## Pd2TlSe3 (palladium thallium selenide) (space group P-3m1), Pb(Tl) defect, substituted fraction x = 1/6
BEEF-vdW results
calculated ε(lowest unoccupied) − ε(highest occupied): 0.000 eV

## Hg5Zn3Te8 (mercury zinc telluride) (space group P1), Zn(Te)⁰ defect (site 4 of 8), 32-atom simulation cell
HSE06 results
calculated ε(lowest unoccupied) − ε(highest occupied): 0.000 eV

## CsLaMnCl6 (space group P312), In substituting for Mn, 1 in 6
HISS results
calculated ε(lowest unoccupied) − ε(highest occupied): 1.434 eV
total spin moment per cell: 26 μ_B
highest spin magnetic moment among all atomic sites: 4.663 μ_B

## KTeOF3 (space group P2_1), Sb(Te) defect, substituted fraction x = 1/4
r2SCAN50 results
calculated ε(lowest unoccupied) − ε(highest occupied): 5.684 eV
total spin moment per cell: 1 μ_B
highest spin magnetic moment among all atomic sites: 0.189 μ_B

## Pb3SnSe2Te2 (space group P4mm), Ag substituting for Sn, 1 in 4
LDA results
calculated ε(lowest unoccupied) − ε(highest occupied): 0.000 eV

## Ga2GeO5 (space group Pnnm), Nb(Ge) defect, substituted fraction x = 1/4
CAM-B3LYP results
calculated ε(lowest unoccupied) − ε(highest occupied): 3.836 eV
total spin moment per cell: 1 μ_B

## CdHg3Te4 (space group R3m), neutral Cd-on-Te antisite (site 4 of 4), 32-atom cell
HSE06 results
calculated ε(lowest unoccupied) − ε(highest occupied): 0.157 eV

## Zn2VO4 (zinc vanadium oxide) (space group Imma), Ga(Zn) defect (6-fold site), substituted fraction x = 1/8
r2SCAN50 results
calculated ε(lowest unoccupied) − ε(highest occupied): 0.000 eV
total spin moment per cell: 5 μ_B
highest spin magnetic moment among all atomic sites: 1.090 μ_B

## Pb2SSe (space group P4/nmm), V(Se)⁰ defect, 32-atom simulation cell
RS-DDH results
calculated ε(lowest unoccupied) − ε(highest occupied): 0.000 eV

## TaNb7P8 (space group Amm2), neutral Ta-on-Nb antisite (site 2 of 5), 32-atom cell
SCAN+rVV10 results
calculated ε(lowest unoccupied) − ε(highest occupied): 0.000 eV

## Ge7C (space group Imm2), Cu(i)⁰ defect, 32-atom simulation cell
HSE06 results
calculated ε(lowest unoccupied) − ε(highest occupied): 0.000 eV

## HfSeH2 (space group R3m), V(H)⁰ defect (site 2 of 2), 32-atom simulation cell
r2SCAN+D3(BJ) results
remark: doubtful: the moment doesn't fit the electron count, so bands are partly filled on this k-mesh
calculated ε(lowest unoccupied) − ε(highest occupied): 0.000 eV

## In2NP (space group P3m1), H(i)⁰ defect, 32-atom simulation cell
r2SCAN+D3(BJ)-ATM+SOC results
calculated ε(lowest unoccupied) − ε(highest occupied): 0.000 eV

## TlSe-type TlInTe2, Sn(In) defect, 12.5% Sn doping
optB86b-vdW results
calculated ε(lowest unoccupied) − ε(highest occupied): 0.000 eV

## CdI2-type SiS2, Fe(Si) defect, substituted fraction x = 1/9
PBEsol+SOC results
calculated ε(lowest unoccupied) − ε(highest occupied): 0.000 eV

## stannite-type Cu2ZnGeSe4
HSE06 results
calculated ε(lowest unoccupied) − ε(highest occupied): 0.830 eV

## CuTa2O6 (copper tantalum oxide) (space group Imm2), Au(Cu) defect, substituted fraction x = 1/4
PBE0 results
remark: doubtful: the k-mesh, or the interpolation on it, may be too coarse
calculated ε(lowest unoccupied) − ε(highest occupied): 0.418 eV

## HfTaS2Se2, 2D sheet
PBEsol results
remark: doubtful: a missing or small moment may come from starting with too little spin, or none
calculated ε(lowest unoccupied) − ε(highest occupied): 0.000 eV

## InGaAs2 (indium gallium arsenide) (space group I-42m), V(As)⁰ defect (next to 1 Ga and 3 In), 32-atom simulation cell
rev-vdW-DF2 results
calculated ε(lowest unoccupied) − ε(highest occupied): 0.000 eV

## Ba2MgF6 (barium magnesium fluoride) (space group P-3m1), O(F) defect, substituted fraction x = 1/18
LC-ωPBE results
calculated ε(lowest unoccupied) − ε(highest occupied): 10.08 eV
total spin moment per cell: 1 μ_B
highest spin magnetic moment among all atomic sites: 0.853 μ_B

## CuSnSb (space group F-43m), Ni substituting for Cu, 1 in 8
HSE06 results
calculated ε(lowest unoccupied) − ε(highest occupied): 0.000 eV

## LaPtSb (lanthanum platinum antimonide) (space group P6_3/mmc)
PBEsol results
calculated ε(lowest unoccupied) − ε(highest occupied): 0.000 eV

## Li5GaS4 (lithium gallium sulfide) (space group P2_1/m), I(S) defect (site 1 of 3), substituted fraction x = 1/16
LC-ωPBE results
calculated ε(lowest unoccupied) − ε(highest occupied): 5.674 eV
total spin moment per cell: 1 μ_B
highest spin magnetic moment among all atomic sites: 0.318 μ_B

## Ge2As2Te5 (space group P-3m1), Cl(Te) defect (next to 3 As), 20% Cl doping
BEEF-vdW results
calculated ε(lowest unoccupied) − ε(highest occupied): 0.000 eV

## Hf4TiS10 (hafnium titanium sulfide) (space group P-3m1), V(S)⁰ defect (site 3 of 5), 45-atom simulation cell
vdW-DF2 results
calculated ε(lowest unoccupied) − ε(highest occupied): 0.000 eV

## ZrPdAs (zirconium palladium arsenide) (space group P6_3/mmc), Ti(Zr) defect (site 1 of 2), substituted fraction x = 1/16
r2SCAN results
remark: doubtful: the moment doesn't fit the electron count, so bands are partly filled on this k-mesh
calculated ε(lowest unoccupied) − ε(highest occupied): 0.000 eV

## HInO2 (space group P2_13), Pb(In) defect, substituted fraction x = 1/8
HISS results
calculated ε(lowest unoccupied) − ε(highest occupied): 0.788 eV
total spin moment per cell: 1 μ_B
highest spin magnetic moment among all atomic sites: 0.231 μ_B

## Sn2Si3Ge5 (space group Cm), Sb(Si) defect (site 1 of 3), substituted fraction x = 1/9
LDA results
calculated ε(lowest unoccupied) − ε(highest occupied): 0.000 eV

## CdHgSSe (space group Cm)
PBEsol+D3 results
calculated ε(lowest unoccupied) − ε(highest occupied): 0.000 eV

## triclinic BiNbO4, Ru(Nb) defect (site 1 of 2), substituted fraction x = 1/4
rev-vdW-DF2 results
calculated ε(lowest unoccupied) − ε(highest occupied): 0.252 eV

## CoB2O4 (space group C2/c), Ga(Co) defect, 25% Ga doping
HSE06 results
remark: not the ground state
calculated ε(lowest unoccupied) − ε(highest occupied): 2.351 eV
total spin moment per cell: 8 μ_B
highest spin magnetic moment among all atomic sites: 2.545 μ_B

## Ge2Si (space group P-3m1), C(Si) defect (next to 3 Ge and 1 Si), substituted fraction x = 1/12
PBEsol results
calculated ε(lowest unoccupied) − ε(highest occupied): 0.000 eV